DFT-PBEsol gives Mn3Fe9Co2Ni [Cm, no. 8] (remark: doubtful) a mean distance from Ni to its 12 nearest neighbours of 2.444 Å and a mean distance from Co to its 12 nearest neighbours of 2.440 Å. DFT-r2SCAN gives a neutral O self-interstitial in copper(II) molybdate [Cmcm, no. 63] (36-atom supercell) a largest shift of a host atom of 0.315 Å. mBEEF predicts that C substituting for P in Al4PAsSb2 [Amm2] (1 in 4) (remark: doubtful: it includes the strain energy of another functional's geometry) has a substitution energy of 2.77 eV. WC gives Cs2Ni3Te4(110) [Fmmm, no. 69] (5.7 Å thick film) (remark: doubtful: it includes the strain energy of another functional's geometry) a surface energy of 0.60 J/m2. r2SCAN+SOC gives Pt substituting for Cu (site 4 of 4) in Ag3Cu2 [P4mm] (1 in 16) (remark: doubtful: it includes the strain energy of another functional's geometry) a substitution energy of -0.68 eV. PBEsol+DMFT gives a neutral W vacancy (next to 3 Mo, 4 Ta and 7 W) in Ta2W4Mo [R-3m] (28-atom cell) a largest lasting moment of a d shell in the paramagnet of 0.061 μB and a largest instantaneous moment of a d shell of 1.705 μB. DFT-r2SCAN gives Mg2Rh2Si [P4/mbm, no. 127] a volume of 15.9 Å³/atom. r2SCAN+rVV10 gives Fe substituting for Pb (3-fold site) in Pb3O4 [P42/mbc] (1 in 12) a net spin moment of the cell of 4 μB and a largest spin moment on one atom of 3.340 μB. DFT-PBEsol gives Pd2NiAu(11-20) [R-3m, no. 166] (9.6 Å thick film) a work function of 4.90 eV. DFT-HSE06 predicts that a neutral missing Pb atom in Pb2HfRuO6 [I4/m, no. 87] (30-atom supercell) has a net spin moment of the cell of 8 μB and a largest spin moment on one atom of 1.679 μB. LAK gives a P substitutional on N (5-fold site) in CsLi2H6N3 [Cmcm, no. 63] (1 out of 12) (remark: doubtful: it includes the strain energy of another functional's geometry) a substitution energy of 0.84 eV. DFT (LDA) gives an In substitutional on Sr (6-fold site) in tristrontium silicate [P4/ncc, no. 130] (1 out of 12) a net spin moment of the cell of 0.990 μB and a largest spin moment on one atom of 0.368 μB. DFT-HSE06 gives Rb2PdBr4Cl2(101) [I4/mmm, no. 139] (17.6 Å thick film) an ionization energy of 6.88 eV. OFR2 predicts that CoCu4Al5 [C2/m, no. 12] has a density of states within about 0.2 eV of the Fermi level of 0.334 states/eV per atom. SevenNet-0 (machine-learned potential) predicts that TiRuCoAl [F-43m, no. 216] has a volume of 13.4 Å³/atom. DFT-r2SCAN gives thallium(I) triiodide(001) [Pnma, no. 62] (9.6 Å thick film) an electron affinity of 4.42 eV.